{"compound": "anatase TiO2", "space_group": "I41/amd", "system": "+2% uniaxial strain along [001], other dimensions held", "method": "PET-OMAD-S (machine-learned potential)", "lowest zone-center optical phonon frequency (negative if imaginary) [cm-1]": 118.7}
{"compound": "half-Heusler AsCoTi", "system": "+4.5% shear strain between [001] and [110]", "method": "DFT (PBEsol)", "lowest zone-center optical phonon frequency (negative if imaginary) [cm-1]": 249.2}
{"compound": "Co8TaTi2W", "space_group": "R3m", "method": "SevenNet-0 (machine-learned potential)", "lowest zone-center optical phonon frequency (negative if imaginary) [cm-1]": 47.88}
{"compound": "HgSTeZn", "space_group": "R3m", "system": "on the lattice of CdHgSTe", "method": "DFT-LDA", "lowest zone-center optical phonon frequency (negative if imaginary) [cm-1]": 36.99}
{"compound": "pyrite-type iron ditelluride", "method": "MACE-MPA-0 (machine-learned potential)", "lowest zone-center optical phonon frequency (negative if imaginary) [cm-1]": 82.84}
{"compound": "P2PbSn", "space_group": "R3m", "system": "+4.5% biaxial strain in the (0001) plane", "method": "PBE+D3(BJ)", "lowest zone-center optical phonon frequency (negative if imaginary) [cm-1]": 36.45}
{"compound": "Ga3AlP2Sb2", "space_group": "Amm2", "method": "PBEsol+D3", "lowest zone-center optical phonon frequency (negative if imaginary) [cm-1]": 41.39}
{"compound": "CaGeMg5O2Sn", "space_group": "Amm2", "method": "DFT (PBEsol)", "lowest zone-center optical phonon frequency (negative if imaginary) [cm-1]": 69.22}
{"compound": "Al2InN5Sc2", "space_group": "R-3m", "system": "+2% uniaxial strain along [0001]", "method": "MACE-MPA-0 (machine-learned potential)", "lowest zone-center optical phonon frequency (negative if imaginary) [cm-1]": 90.13}
{"compound": "InTe (indium(II) telluride)", "space_group": "P63/mmc", "system": "+1.5% uniaxial strain along [11-20], other dimensions held", "method": "PBE+D3(BJ)", "lowest zone-center optical phonon frequency (negative if imaginary) [cm-1]": 16.00}
{"compound": "wurtzite SiGe", "space_group": "P63mc", "method": "GFN1-xTB (tight binding)", "lowest zone-center optical phonon frequency (negative if imaginary) [cm-1]": 62.48}
{"compound": "HfO8Ta2Zr", "space_group": "P-4m2", "method": "SevenNet-l3i5 (machine-learned potential)", "lowest zone-center optical phonon frequency (negative if imaginary) [cm-1]": -63.90}
{"compound": "AgCu3O2", "space_group": "R-3m", "method": "DFT (PBE)", "lowest zone-center optical phonon frequency (negative if imaginary) [cm-1]": 82.09}
{"compound": "CGeSi4", "space_group": "P3m1", "method": "GFN1-xTB (tight binding)", "lowest zone-center optical phonon frequency (negative if imaginary) [cm-1]": 68.24}
{"compound": "BN", "system": "sheet", "method": "r2SCAN meta-GGA", "lowest zone-center optical phonon frequency (negative if imaginary) [cm-1]": 828.6}
{"compound": "VTaO4", "space_group": "R-3m", "method": "PET-OMat-S+D3(BJ) (machine-learned potential)", "lowest zone-center optical phonon frequency (negative if imaginary) [cm-1]": 79.12}